| crystal | symmetry | functional | result |
|---|---|---|---|
| Au6NaCs8(12-32) slab | R-3, #148 | DFT (PBEsol) | surface energy 0.2 J/m² |
| Au5Sn4Sb | R-3m | r2SCAN meta-GGA | root-mean-square Fermi velocity 11.63 10⁵ m/s; plasma frequency along a 8.37 eV; plasma frequency along b 8.37 eV; plasma frequency along c 7.71 eV |
| Cu4GeO4 | P42/n, #86 | HSE06 hybrid DFT | calculated least direct gap 2.18 eV |
| SnIn4S4 | Pa-3, #205 | r2SCAN meta-GGA | bulk modulus 29 GPa |